V_Si defect near SiO₂-covered Si(001) (model 3), 8.8 Å into the Si from interface 2, at a site bonded to 4 Si by r2SCAN (remark: one site in one model; one charge is only metastable; a nearby site is lower; a lower state of another sort isn't counted; the defect moves or rebonds away from this site; the carrier is trapped on other atoms nearby; the same calculation in HSE06 missed its lab check) → (-1/-2) charge transition level above the Si VBM 0.84 eV